Simulation summary

ensemble Monte Carlo (on r²SCAN's valleys corrected by HSE06) run on BeIn6As4Se4 (F-43m, cubic), bands: hse06, direction: fastest, kelvin: 300, field: 100, length: 50 finished: mean velocity of electrons over their first 50 nm at 100 kV/cm = 4.02 10⁷ cm/s, electron mobility along the field by Monte Carlo = 1800 cm²/(V s)
ensemble Monte Carlo (on r²SCAN's valleys corrected by HSE06) run on Li2Cd3SiTe6 (P1, triclinic), bands: hse06, direction: fastest, kelvin: 300, field: 100, length: 50 finished: mean velocity of electrons over their first 50 nm at 100 kV/cm = 1.41 10⁷ cm/s, electron mobility along the field by Monte Carlo = 230 cm²/(V s)
ensemble Monte Carlo (on r²SCAN's valleys corrected by HSE06, with an input set by hand) run on CuAu-ordered CuGaS2 (P-4m2), bands: hse06, direction: fastest, kelvin: 300, field: 100, length: 50, height: 0.83 (remark: with an input chosen by hand) finished: mean velocity of electrons over their first 50 nm at 100 kV/cm = 2.62 10⁷ cm/s, electron mobility along the field by Monte Carlo = 880 cm²/(V s)
ensemble Monte Carlo (on r²SCAN's valleys corrected by HSE06) run on CuCd2GaTe4 (I-4, tetragonal), bands: hse06, direction: fastest, kelvin: 300, field: 100, length: 50 finished: mean velocity of electrons over their first 50 nm at 100 kV/cm = 3.57 10⁷ cm/s, electron mobility along the field by Monte Carlo = 2300 cm²/(V s)
ensemble Monte Carlo (on r²SCAN's valleys corrected by HSE06) run on zinc-blende ZnSe (F-43m), bands: hse06, direction: fastest, kelvin: 300, field: 100, length: 50 finished: mean velocity of electrons over their first 50 nm at 100 kV/cm = 3.45 10⁷ cm/s, electron mobility along the field by Monte Carlo = 900 cm²/(V s)
ensemble Monte Carlo (on r²SCAN's valleys corrected by HSE06, with an input set by hand) run on AgHg2GaS4 (I-42m), bands: hse06, direction: fastest, kelvin: 300, field: 100, length: 50, alpha: 0.98 (remark: with an input chosen by hand) finished: mean velocity of electrons over their first 50 nm at 100 kV/cm = 3.46 10⁷ cm/s, electron mobility along the field by Monte Carlo = 660 cm²/(V s)
ensemble Monte Carlo (on r²SCAN's valleys corrected by HSE06) run on MgZnS2 (R3m) finished: mean velocity of electrons over their first 50 nm at 100 kV/cm = 1.72 10⁷ cm/s, drift velocity of electrons at 100 kV/cm = 1.89 10⁷ cm/s
ensemble Monte Carlo (on r²SCAN's valleys corrected by HSE06) run on Li3Mg2ZnAs3 (Imm2, orthorhombic), bands: hse06, direction: fastest, kelvin: 300, field: 100, length: 50 finished: mean velocity of electrons over their first 50 nm at 100 kV/cm = 1.26 10⁷ cm/s, electron mobility along the field by Monte Carlo = 240 cm²/(V s)
ensemble Monte Carlo (on r²SCAN's valleys corrected by HSE06) run on MgZnTe2 (I-42d, tetragonal) finished: mean velocity of electrons over their first 50 nm at 100 kV/cm = 2.78 10⁷ cm/s, drift velocity of electrons at 100 kV/cm = 0.65 10⁷ cm/s
ensemble Monte Carlo (on r²SCAN's valleys corrected by HSE06) run on α-LiMgP finished: mean velocity of electrons over their first 50 nm at 100 kV/cm = 1.25 10⁷ cm/s, drift velocity of electrons at 100 kV/cm = 1.35 10⁷ cm/s
ensemble Monte Carlo (on r²SCAN's valleys corrected by HSE06) run on MgCd3Te4 (Amm2, orthorhombic) finished: mean velocity of electrons over their first 50 nm at 100 kV/cm = 3.71 10⁷ cm/s, drift velocity of electrons at 100 kV/cm = 0.68 10⁷ cm/s
ensemble Monte Carlo (on r²SCAN's valleys corrected by HSE06) run on GaSeCl (P3m1, trigonal), bands: hse06, direction: fastest, kelvin: 300, field: 100, length: 50 finished: mean velocity of electrons over their first 50 nm at 100 kV/cm = 1.83 10⁷ cm/s, electron mobility along the field by Monte Carlo = 240 cm²/(V s)
ensemble Monte Carlo (on r²SCAN's valleys corrected by HSE06) run on InGaSe3 (Cc, monoclinic), bands: hse06, direction: fastest, kelvin: 300, field: 100, length: 50 finished: mean velocity of electrons over their first 50 nm at 100 kV/cm = 3.05 10⁷ cm/s, electron mobility along the field by Monte Carlo = 610 cm²/(V s)
ensemble Monte Carlo (on r²SCAN's valleys corrected by HSE06) run on AgMg2InS4 (Cm, monoclinic) finished: mean velocity of electrons over their first 50 nm at 100 kV/cm = 1.82 10⁷ cm/s, drift velocity of electrons at 100 kV/cm = 1.82 10⁷ cm/s
ensemble Monte Carlo (on r²SCAN's valleys corrected by HSE06) run on Cd7ZnTe8 (F-43m) finished: mean velocity of electrons over their first 50 nm at 100 kV/cm = 4.12 10⁷ cm/s, drift velocity of electrons at 100 kV/cm = 0.49 10⁷ cm/s
ensemble Monte Carlo (on r²SCAN's valleys corrected by HSE06) run on Zn3TeSe2 (Imm2, orthorhombic), bands: hse06, direction: fastest, kelvin: 300, field: 100, length: 50 finished: mean velocity of electrons over their first 50 nm at 100 kV/cm = 3.51 10⁷ cm/s, electron mobility along the field by Monte Carlo = 970 cm²/(V s)
ensemble Monte Carlo (on r²SCAN's valleys corrected by HSE06) run on BaPbSn2O6 (R3), bands: hse06, direction: fastest, kelvin: 300, field: 100, length: 50 finished: mean velocity of electrons over their first 50 nm at 100 kV/cm = 0.77 10⁷ cm/s, electron mobility along the field by Monte Carlo = 100 cm²/(V s)
ensemble Monte Carlo (on r²SCAN's valleys corrected by HSE06) run on Cd3ZnS4 (P63mc, hexagonal) finished: mean velocity of electrons over their first 50 nm at 100 kV/cm = 2.43 10⁷ cm/s, drift velocity of electrons at 100 kV/cm = 1.55 10⁷ cm/s
ensemble Monte Carlo (on r²SCAN's valleys corrected by HSE06) run on LiIn4AlSe3S5 (R3m, rhombohedral), bands: hse06, direction: fastest, kelvin: 300, field: 100, length: 50 finished: mean velocity of electrons over their first 50 nm at 100 kV/cm = 2.24 10⁷ cm/s, electron mobility along the field by Monte Carlo = 440 cm²/(V s)
ensemble Monte Carlo (on r²SCAN's valleys corrected by HSE06) run on K2BeSe2 (Ibam, orthorhombic), bands: hse06, direction: fastest, kelvin: 300, field: 100, length: 50 finished: mean velocity of electrons over their first 50 nm at 100 kV/cm = 0.92 10⁷ cm/s, electron mobility along the field by Monte Carlo = 110 cm²/(V s)
ensemble Monte Carlo (on r²SCAN's valleys corrected by HSE06) run on MgCdTe2 (R3m, rhombohedral), bands: hse06, direction: fastest, kelvin: 300, field: 100, length: 50 finished: mean velocity of electrons over their first 50 nm at 100 kV/cm = 3.19 10⁷ cm/s, electron mobility along the field by Monte Carlo = 740 cm²/(V s)
ensemble Monte Carlo (on r²SCAN's valleys corrected by HSE06) run on Zn3SeS2 (Imm2, orthorhombic) finished: mean velocity of electrons over their first 50 nm at 100 kV/cm = 2.51 10⁷ cm/s, drift velocity of electrons at 100 kV/cm = 1.29 10⁷ cm/s
ensemble Monte Carlo (on r²SCAN's valleys corrected by HSE06) run on Mg2In4Ge2AsP7 (Cm), bands: hse06, direction: fastest, kelvin: 300, field: 100, length: 50 finished: mean velocity of electrons over their first 50 nm at 100 kV/cm = 2.28 10⁷ cm/s, electron mobility along the field by Monte Carlo = 2300 cm²/(V s)
ensemble Monte Carlo (on r²SCAN's valleys corrected by HSE06, with an input set by hand) run on barium zinc oxysulfide (BaZnOS) (P63mc, hexagonal), bands: hse06, direction: fastest, kelvin: 300, field: 100, length: 50, deformation: 0.77 (remark: with an input chosen by hand) finished: mean velocity of electrons over their first 50 nm at 100 kV/cm = 1.05 10⁷ cm/s, electron mobility along the field by Monte Carlo = 160 cm²/(V s)
ensemble Monte Carlo (on r²SCAN's valleys corrected by HSE06, with an input set by hand) run on MgCdSn2P4 (I-4, tetragonal), bands: hse06, direction: fastest, kelvin: 300, field: 100, length: 50, height: 0.53 (remark: with an input chosen by hand) finished: mean velocity of electrons over their first 50 nm at 100 kV/cm = 3.51 10⁷ cm/s, electron mobility along the field by Monte Carlo = 2400 cm²/(V s)
ensemble Monte Carlo (on r²SCAN's valleys corrected by HSE06) run on LiIn2AsS2 (I-4m2), bands: hse06, direction: fastest, kelvin: 300, field: 100, length: 50 finished: mean velocity of electrons over their first 50 nm at 100 kV/cm = 2.85 10⁷ cm/s, electron mobility along the field by Monte Carlo = 740 cm²/(V s)
ensemble Monte Carlo (on r²SCAN's valleys corrected by HSE06, with an input set by hand) run on Be2GeO4 (I-42d, tetragonal), bands: hse06, direction: fastest, kelvin: 300, field: 100, length: 50, alpha: 0.27 (remark: with an input chosen by hand) finished: mean velocity of electrons over their first 50 nm at 100 kV/cm = 0.95 10⁷ cm/s, electron mobility along the field by Monte Carlo = 190 cm²/(V s)
ensemble Monte Carlo (on r²SCAN's valleys corrected by HSE06) run on stannite copper magnesium tin sulfide finished: mean velocity of electrons over their first 50 nm at 100 kV/cm = 1.98 10⁷ cm/s, drift velocity of electrons at 100 kV/cm = 1.03 10⁷ cm/s
ensemble Monte Carlo (on r²SCAN's valleys corrected by HSE06) run on Cd2GeSiAs4 (I-4, tetragonal) finished: mean velocity of electrons over their first 50 nm at 100 kV/cm = 5.53 10⁷ cm/s, drift velocity of electrons at 100 kV/cm = 0.52 10⁷ cm/s
ensemble Monte Carlo (on r²SCAN's valleys corrected by HSE06) run on AgInS2 (P-4m2), bands: hse06, direction: fastest, kelvin: 300, field: 100, length: 50 finished: mean velocity of electrons over their first 50 nm at 100 kV/cm = 3.06 10⁷ cm/s, electron mobility along the field by Monte Carlo = 920 cm²/(V s)